First-principles data

With PET-OMat-S (machine-learned potential), we obtain for Hf2RuGe2 (hafnium ruthenium germanide) in P4/mbm, No. 127 a bulk modulus K of 156 GPa.
With HSE06 hybrid DFT, we obtain for SrAuGe3 (strontium gold germanide) in I4mm, No. 107 a bulk modulus K of 72 GPa.